First-principles data

Crystal & Space group & Functional & Remark & Result \\
\hline
Nb₄GaC₂N & P6̄m2, no. 187 & DFT-r2SCAN & - & mean Bader basin volume (Nb) 12.4 Å³; mean Bader basin volume (Ga) 19.9 Å³; mean Bader basin volume (C) 11.0 Å³; mean Bader basin volume (N) 11.9 Å³ \\
RbK₂Cu₂F₇ & I4/mmm, no. 139 & r2SCAN+U & - & energy above hull 23 meV/atom; density 3.98 g/cm³ \\
Y₈Ni₂S & C2/m, no. 12 & DFT-r2SCAN & metallic, and in good metals electrons carry most of the heat & bulk over shear modulus 1.94; longitudinal sound speed 4.26 km/s; transverse sound speed 2.35 km/s; mean sound speed 2.62 km/s; Debye temperature 260 K; minimum lattice thermal conductivity 0.55 W/(m K) \\
KMgBO₃ & P2₁3, no. 198 & r2SCAN with spin–orbit coupling & - & r2SCAN gap with the coupling 5.13 eV \\
La₆MgRu₂ & C2/m, no. 12 & DFT-r2SCAN & - & electrons per atom (filled shells, La 5d) 2.4; band centre from the Fermi level (filled shells, La 5d) -1.48 eV; electrons per atom (filled shells, La 4f) 0.2; band centre from the Fermi level (filled shells, La 4f) -1.46 eV; electrons per atom (filled shells, Ru 4d) 7.2; band centre from the Fermi level (filled shells, Ru 4d) -2.14 eV \\
K₄LaY₃Te₈ & R3̄m, no. 166 & r2SCAN+rVV10 & - & field gradient Vzz (La) 1.39 ×10²¹ V/m²; field gradient's asymmetry (La) 0.00; quadrupole coupling size (La) 6.93 MHz; highest NQR line (La) 1.48 MHz; field gradient Vzz (Y) -0.54 ×10²¹ V/m²; field gradient's asymmetry (Y) 0.87 \\
ScHf₄Co₅ & P4/mmm, no. 123 & DFT-r2SCAN & - & states at Fermi level with spin-orbit coupling 0.36 per eV per atom; cohesive energy with spin-orbit coupling 5.54 eV/atom \\
Hf₆Rh₇Al₁₆ & Fm3̄m, no. 225 & DFT-r2SCAN & metallic, and in good metals electrons carry most of the heat & bulk over shear modulus 2.07; longitudinal sound speed 5.66 km/s; transverse sound speed 3.07 km/s; mean sound speed 3.42 km/s; Debye temperature 407 K; minimum lattice thermal conductivity 1.0 W/(m K) \\
YVFe₄ & F4̄3m, no. 216 & DFT-HSE06 & - & theoretical band gap 0.00 eV \\
ScPt₅ & P6̄2m, no. 189 & DFT-r2SCAN & - & plasma frequency 4.72 eV; rms Fermi velocity 3.76 ×10⁵ m/s; resistivity times mean free path 10.2 ×10⁻¹⁶ Ω m²; lowest plasma frequency 4.70 eV; highest plasma frequency 4.75 eV; resistivity times mean free path along best axis 9.12 ×10⁻¹⁶ Ω m² \\
Ni8Si & I4/mmm & DFT-r2SCAN & - & unscreened plasma energy of free electrons 5.49 eV; least unscreened plasma energy over polarisations 5.38 eV; plasmonic quality −ε1/ε2 at 633 nm 0.53; sunlight absorbed by an opaque piece 30 %; daylight through a 10 nm film 21 %; mean interband ε2 from 800 to 2500 nm 45 \\
YRuGa₃ & Pm3̄m, no. 221 & DFT-r2SCAN & - & electrons per atom (filled shells, Y 4d) 2.3; band centre from the Fermi level (filled shells, Y 4d) -2.65 eV; electrons per atom (filled shells, Ru 4d) 7.4; band centre from the Fermi level (filled shells, Ru 4d) -2.08 eV; electrons per atom (filled shells, Ga 4s) 1.0; band centre from the Fermi level (filled shells, Ga 4s) -6.63 eV \\